{"compound": "orthorhombic NiGe", "space_group": "Pnma", "method": "PBEsol+DMFT", "long-time d-shell moment in the paramagnet (maximum over sites) [μ_B]": 0.021, "instantaneous d-shell moment (maximum over sites) [μ_B]": 0.986, "quasiparticle mass enhancement": 1.160}
{"compound": "MnZn2", "space_group": "Pmn2_1", "method": "PBEsol+DMFT", "long-time d-shell moment in the paramagnet (maximum over sites) [μ_B]": 2.751, "instantaneous d-shell moment (maximum over sites) [μ_B]": 3.071}